Computed values

InCuSe2(11-20) surface in P3m1, trigonal, 4.1 Å film
functional: PBEsol
average nearest-neighbor distance ⟨dNN⟩: 2.385 Å
separation of the film's two opposite outermost atomic planes: 2.635 Å
shortest interatomic distance: 2.316 Å

Al12CoRu in Amm2, orthorhombic, neutral Al vacancy (V(Al)) (next to 10 Al and 1 Ru), 28-atom cell, from the pure elements
functional: PET-MAD-S 1.6 (machine-learned potential)
ΔEf: 0.4 eV

Bi3Pd2Pt in R-3c, rhombohedral
functional: PBEsol
cell volume per atom: 22 Å³/atom

Al3As2Sb in P3m1, (11-20) surface, 6.2 Å film
functional: PBEsol
electron affinity: 5.1 eV

ordered BeZn2Te0.5SSe1.5 in Cm, monoclinic
functional: PBE+D3
remark: doubtful: it includes the strain energy of another functional's geometry
formation enthalpy: -0.7 eV atom⁻¹

ordered Hf0.5Ti0.5SSe in Pm, monoclinic, free-standing 2D crystal, 1 layer
functional: LDA
remark: doubtful
electronic DOS in a window of about ±0.2 eV centered on the Fermi energy: 0.143 states/eV per atom

Cu3TaTe2Se2 in Cmm2
functional: r2SCAN
remark: doubtful: it includes the strain energy of another functional's geometry
formation enthalpy: -0.5 eV atom⁻¹

δ-WN(11-20) surface, 5.7 Å film
functional: PBE
surface energy σ: 1.7 J/m²